Calculated properties

Within r2SCAN, Y8Ge3SeS4 in #166 is found to have a reflectance at 450 nm of 31 %, a reflectance at 550 nm of 32 %, a reflectance at 633 nm of 34 % and a reflectance at 650 nm of 34 %.

Ba7Ru4O15Br2 in #166 was studied in r2SCAN, where its reflectance at 450 nm equals 16 %, its reflectance at 550 nm equals 15 %, its reflectance at 633 nm equals 12 % and its reflectance at 650 nm equals 11 %.

Sc4CuAu2Zn in #166 was studied in r2SCAN, where its reflectance at 450 nm equals 35 %, its reflectance at 550 nm equals 33 %, its reflectance at 633 nm equals 41 % and its reflectance at 650 nm equals 43 %.

Within r2SCAN, ZnAl in #166 is found to have a reflectance at 450 nm of 85 %, a reflectance at 550 nm of 79 %, a reflectance at 633 nm of 75 % and a reflectance at 650 nm of 75 %.

Sn3Se2S in #71 was studied in r²SCAN+rVV10, where its reflectance at 450 nm equals 67 %, its reflectance at 550 nm equals 60 %, its reflectance at 633 nm equals 59 % and its reflectance at 650 nm equals 59 %.

BaZnIn3 in #107 was studied in r2SCAN, where its reflectance at 450 nm equals 63 %, its reflectance at 550 nm equals 56 %, its reflectance at 633 nm equals 57 % and its reflectance at 650 nm equals 58 %.

Within r²SCAN+rVV10, Ba2La4Sb3O2 in #139 is found to have a reflectance at 450 nm of 35 %, a reflectance at 550 nm of 29 %, a reflectance at 633 nm of 23 % and a reflectance at 650 nm of 24 %.

La6SeS5 in C2/m was studied in r²SCAN+rVV10, where its reflectance at 450 nm equals 23 %, its reflectance at 550 nm equals 23 %, its reflectance at 633 nm equals 62 % and its reflectance at 650 nm equals 66 %.

TiNiAu in #107 was studied in r2SCAN, where its reflectance at 450 nm equals 61 %, its reflectance at 550 nm equals 52 %, its reflectance at 633 nm equals 49 % and its reflectance at 650 nm equals 49 %.

Within r2SCAN, Zr3Ni4Si2 in #189 is found to have a reflectance at 450 nm of 46 %, a reflectance at 550 nm of 61 %, a reflectance at 633 nm of 57 % and a reflectance at 650 nm of 56 %.

Fe2Rh3Pt2 in #65 was studied in r2SCAN, where its reflectance at 450 nm equals 72 %, its reflectance at 550 nm equals 71 %, its reflectance at 633 nm equals 73 % and its reflectance at 650 nm equals 73 %.

Within r2SCAN, Ca3Au3Si in #12 is found to have a reflectance at 450 nm of 47 %, a reflectance at 550 nm of 49 %, a reflectance at 633 nm of 56 % and a reflectance at 650 nm of 58 %.

Within r2SCAN, Sr4Ag2Zn in #166 is found to have a reflectance at 450 nm of 40 %, a reflectance at 550 nm of 53 %, a reflectance at 633 nm of 70 % and a reflectance at 650 nm of 72 %.

SrAg2Au4 in #139 was studied in r2SCAN, where its reflectance at 450 nm equals 50 %, its reflectance at 550 nm equals 71 %, its reflectance at 633 nm equals 72 % and its reflectance at 650 nm equals 71 %.

G-phase Ti6Ni16Ge7 was studied in r2SCAN, where its reflectance at 450 nm equals 53 %, its reflectance at 550 nm equals 53 %, its reflectance at 633 nm equals 58 % and its reflectance at 650 nm equals 59 %.

Within r2SCAN, Sc2CuZn in #123 is found to have a reflectance at 450 nm of 42 %, a reflectance at 550 nm of 41 %, a reflectance at 633 nm of 44 % and a reflectance at 650 nm of 45 %.